First-principles data

## GaInSeTe in #8, biaxially strained by +0.75% in the (100) plane
PBE+D3(BJ) results
average volume per atom: 29.7 A^3/atom

## BNbO4 in I41/amd
PBEsol results
orientationally averaged effective hole mass (harmonic average): 1.893 m_0

## ordered Mg0.5Zn0.5Br2 in #65
LDA results
remark: without LO-TO splitting
highest phonon wavenumber at q = 0 (without LO–TO splitting): 291 cm^-1

## Cu2WS4, sheet, +2% biaxial strain in its plane
GLLB-SC results
calculated minimum direct band gap: 2.921 eV

## SnIn6ZnN8 in #156, lattice parameters set to ZnIn6GeN8 values
HSEsol results
calculated VBM–CBM gap: 0.53 eV

## Sn2CSi5 in #35, at 4 GPa
r2SCAN results
average volume per atom: 19.6 A^3/atom

## NbP (niobium phosphide) in #187
optB88-vdW results
average volume per atom: 16.2 A^3/atom

## RuWNb2O8 in #35
PBE results
formation energy per atom: -2.08 eV per atom